Computed values

Formula, Space group, Case, Theory, Remark, Result
Hf₃Ta₂S₃Se₇, P3m1, "neutral Va_Ta (site 2 of 2), 45 atoms per supercell", HSE06+D3(BJ), -, electronic density of states near the Fermi level (within about 0.4 eV) 0.182 states/eV per atom
CuInHfO₄, Pmc2₁, "neutral Va_Hf, 28 atoms per supercell", r²SCAN, -, electronic density of states near the Fermi level (within about 0.4 eV) 0.268 states/eV per atom
YAgAl, P6̄m2, "neutral Va_Y (site 1 of 2), 36 atoms per supercell", GGA-PBEsol, doubtful: a label or description may not fit the structure that was computed, electronic density of states near the Fermi level (within about 0.4 eV) 0.644 states/eV per atom
Ta₂W₃S₉Se, R3m, "neutral Va_S (site 7 of 9), 45 atoms per supercell", rVV10, -, electronic density of states near the Fermi level (within about 0.4 eV) 0.270 states/eV per atom
Ni2AuSe3, P-3m1, "Ag substituting for Au, 1 in 6", r2SCAN+SOC, -, electronic density of states near the Fermi level (within about 0.4 eV) 0.336 states/eV per atom
MnCo₃Ga₂, Cmmm, "neutral Ga_Mn, 24 atoms per supercell", r2SCAN+rVV10, -, electronic density of states near the Fermi level (within about 0.4 eV) 0.632 states/eV per atom; spin polarization around the Fermi energy 2.87 %; net spin magnetic moment per cell 17.77 μB; maximum local spin moment 3.393 μB
SrMgZn, P6̄m2, "Cu_Zn, 1/12 substitution", HISS, -, electronic density of states near the Fermi level (within about 0.4 eV) 0.614 states/eV per atom
La₈As₃PSe₄, R3̄m, -, vdW-DF-cx, -, electronic density of states near the Fermi level (within about 0.4 eV) 0.433 states/eV per atom
ordered Hf₀.₇₅Ti₀.₂₅As, P3m1, "Nb_Ti, 1/4 substitution", optB88-vdW, -, electronic density of states near the Fermi level (within about 0.4 eV) 0.395 states/eV per atom
Nb₃WMo₂Co₇, R3m, -, r²SCAN, "doubtful: the average over energy may be far from the value at the Fermi level itself, and can even change the other way", electronic density of states near the Fermi level (within about 0.4 eV) 1.163 states/eV per atom
UScS₃, Cmcm, "Sb_S (site 1 of 2), x_Sb = 5.56%", vdW-DF2, -, electronic density of states near the Fermi level (within about 0.4 eV) 0.761 states/eV per atom; spin polarization around the Fermi energy 74.60 %; net spin magnetic moment per cell 14.69 μB; maximum local spin moment 2.394 μB
InAlAs2, Amm2, "Pb substituting for In (8-fold site), 1 in 12", WC, -, electronic density of states near the Fermi level (within about 0.4 eV) 0.321 states/eV per atom
Y₈GaTe₄S₃, R3̄m, "Se_Te (site 1 of 2), 1/8 substitution", GGA-PBEsol, -, electronic density of states near the Fermi level (within about 0.4 eV) 0.389 states/eV per atom
ZrTi₂N₄, Cmcm, "Ta_Ti, 1/12 substitution", r2SCAN+rVV10, -, electronic density of states near the Fermi level (within about 0.4 eV) 0.067 states/eV per atom
Cu3AsSe4, I-42m, "Cd substituting for As, 1 in 4", AM05, -, electronic density of states near the Fermi level (within about 0.4 eV) 0.490 states/eV per atom
CaPtP, P2₁3, "neutral Nᵢ, 24 atoms per supercell", HSE, -, electronic density of states near the Fermi level (within about 0.4 eV) 0.289 states/eV per atom